Calculated properties

tetragonal Fe2PdNi2 (space group P4/mbm), (100) surface plane, 10.1 Å slab | DFT-PBEsol | electronic density of states near the Fermi level (within about 0.2 eV) 0.885 states/eV per atom | spin polarisation of the electronic states near the Fermi level -64.37 % | largest on-site spin moment 2.974 μB
cubic FeRh2In (space group Fm-3m), (110) surface plane, 4.4 Å slab | DFT-HSE06 | electronic density of states near the Fermi level (within about 0.2 eV) 0.356 states/eV per atom | spin polarisation of the electronic states near the Fermi level -16.76 % | largest on-site spin moment 3.687 μB
Y3PdZn3Si2 (space group P-62m), (10-10) surface, 5.9 Å film | HLE17 | electronic density of states near the Fermi level (within about 0.2 eV) 0.561 states/eV per atom
tetragonal MgTiAu4 (space group P4/mmm), (110) surface plane, 9.6 Å slab | DFT-HSE06 | electronic density of states near the Fermi level (within about 0.2 eV) 0.455 states/eV per atom
hexagonal Mg3La3PdIn2 (space group P-62m), (10-10) surface plane, 13.2 Å slab | r²SCAN+SOC | electronic density of states near the Fermi level (within about 0.2 eV) 1.059 states/eV per atom
tetragonal Ta3Al2 (space group P4/mbm), (101) surface plane, 10.8 Å slab | r²SCAN+SOC | electronic density of states near the Fermi level (within about 0.2 eV) 0.473 states/eV per atom
Nb2CoAl3, (10-10)-oriented film, approximately 13 Å thick, indexed in the unit cell of the ordered structure | DFT-r2SCAN | electronic density of states near the Fermi level (within about 0.2 eV) 0.584 states/eV per atom
Ca3AuSn3Ge2 (space group P-62m), (10-10) surface, 13.0 Å film | DFT-PBEsol | electronic density of states near the Fermi level (within about 0.2 eV) 0.363 states/eV per atom
hexagonal Au5Cu (space group P-62m), (10-10) surface plane, 8.5 Å slab | optB88-vdW (remark: doubtful) | electronic density of states near the Fermi level (within about 0.2 eV) 0.306 states/eV per atom
trigonal SrLaZn2Si2 (space group P-3m1), (11-20) surface plane, 6.3 Å slab | HISS | electronic density of states near the Fermi level (within about 0.2 eV) 0.282 states/eV per atom
monoclinic Rh4CoNi5 (space group C2/m), (100) surface plane, 19.1 Å slab | DFT-r2SCAN | electronic density of states near the Fermi level (within about 0.2 eV) 0.894 states/eV per atom | spin polarisation of the electronic states near the Fermi level -55.99 % | largest on-site spin moment 2.215 μB
hexagonal Ta2RuAl3 (space group P6_3/mmc), (10-10) surface plane, 13.3 Å slab | r²SCAN+SOC | electronic density of states near the Fermi level (within about 0.2 eV) 0.587 states/eV per atom
CaZn2GaAl (space group Imm2), (100) surface, 6.1 Å film | DFT-HSE06 | electronic density of states near the Fermi level (within about 0.2 eV) 0.468 states/eV per atom
hexagonal Ti4AlGeN2 (space group P-6m2) | DFT-HSE06 | electronic density of states near the Fermi level (within about 0.2 eV) 0.341 states/eV per atom
monoclinic Ca3Pd4Sn2 (space group C2/m), (010) surface plane, 6.8 Å slab | DFT-HSE06 (remark: doubtful) | electronic density of states near the Fermi level (within about 0.2 eV) 0.502 states/eV per atom
Ti2Nb, (001)-oriented film, ca. 13 Å thick, outermost titanium exchanged for tantalum | PBEsol+SOC | electronic density of states near the Fermi level (within about 0.2 eV) 1.332 states/eV per atom
rhombohedral Cu4Al3 (space group R3m) | DFT-r2SCAN | electronic density of states near the Fermi level (within about 0.2 eV) 0.214 states/eV per atom
tetragonal PdAuAgCu (space group P4mm) | DFT-PBEsol | electronic density of states near the Fermi level (within about 0.2 eV) 0.319 states/eV per atom | mean magnitude of the group velocity on the Fermi surface 8.520 10⁵ m/s
YCoGe2 (space group Cmcm), (001) surface, 4.1 Å film | DFT-PBEsol | electronic density of states near the Fermi level (within about 0.2 eV) 0.790 states/eV per atom
tetragonal Ti5In4Ga (space group P4/mmm) | DFT-HSE06 | electronic density of states near the Fermi level (within about 0.2 eV) 0.464 states/eV per atom
monoclinic Ca2O2Cl3 (space group C2/m), (010) surface plane, 10.0 Å slab | DFT-r2SCAN | electronic density of states near the Fermi level (within about 0.2 eV) 0.653 states/eV per atom
hexagonal Cu5In (space group P-62m), (10-10) surface plane, 7.9 Å slab | DFT-PBEsol | electronic density of states near the Fermi level (within about 0.2 eV) 0.369 states/eV per atom
tetragonal PtNi2Cu5 (space group I4/mmm), (100) surface plane, 9.0 Å slab | BEEF-vdW (remark: doubtful) | electronic density of states near the Fermi level (within about 0.2 eV) 0.974 states/eV per atom
BaAu4As2 (space group C2/m), (100) surface, 12.0 Å film | HISS | electronic density of states near the Fermi level (within about 0.2 eV) 0.085 states/eV per atom
monoclinic Sc5GeTe5 (space group C2/m), (100) surface plane, 6.0 Å slab | r²SCAN+SOC | electronic density of states near the Fermi level (within about 0.2 eV) 0.522 states/eV per atom
tetragonal Zr8Cu (space group I4/mmm) | DFT (LDA) | electronic density of states near the Fermi level (within about 0.2 eV) 1.333 states/eV per atom
Ag4In5, (100)-oriented film, ca. 10 Å thick, outermost indium exchanged for gold | DFT-r2SCAN (remark: doubtful: the cells may differ in a second way, such as a distortion that only some of them made, so their differences needn't come from the stated change) | electronic density of states near the Fermi level (within about 0.2 eV) 0.414 states/eV per atom
cubic AuZn (space group P2_13) | DFT-HSE06 (remark: doubtful) | electronic density of states near the Fermi level (within about 0.2 eV) 0.219 states/eV per atom
tetragonal MoAlSb (space group I4mm), (100) surface plane, 5.2 Å slab | DFT-HSE06 | electronic density of states near the Fermi level (within about 0.2 eV) 0.412 states/eV per atom
Zr3AlN (space group Cmcm), (110) surface, 12.8 Å film | r²SCAN+SOC | electronic density of states near the Fermi level (within about 0.2 eV) 0.736 states/eV per atom
VCo3 (space group Pm-3m), (111) surface, 4.0 Å film | PBEsol+SOC (remark: doubtful) | electronic density of states near the Fermi level (within about 0.2 eV) 0.981 states/eV per atom | largest on-site spin moment 1.161 μB | maximum absolute m_orb over all atomic sites 0.048 μB
hexagonal BaCrS3 (space group P6_3/mmc), (10-10) surface plane, 17.1 Å slab | DFT-PBEsol | electronic density of states near the Fermi level (within about 0.2 eV) 0.663 states/eV per atom | spin polarisation of the electronic states near the Fermi level 67.58 % | largest on-site spin moment 1.737 μB